Task: estimate the r2SCAN+rVV10 result for P63/mmc BN(0001) on I-42d CuInS2(101).
Answer: work of separation 0.242 J/m², shortest distance across 3.03 Å and interface dipole -0.230 eV

Q: What does r2SCAN+rVV10 give for Ta(110) on ZrO2(101) (tetragonal zirconia structure) (remark: this method failed a lab check: a work of adhesion's change between two substrates)?
A: The work of separation is 2.40 J/m², the work of adhesion (at most twice the metal's surface energy) is 2.40 J/m² and the contact angle is 99.2 degrees.

Q: What does r2SCAN+rVV10 with HSE06 band edges give for the YP (100)/MgO (100) interface, fit 2 (remark: this method failed a lab check: a barrier's change between two metals on one substrate)?
A: The electron barrier is 3.11 eV and the hole barrier is 3.59 eV.

Q: What does r²SCAN give for HfZrO4 (hafnium zirconate) [No. 2]?
A: The volume is 11.7 Å³ per atom.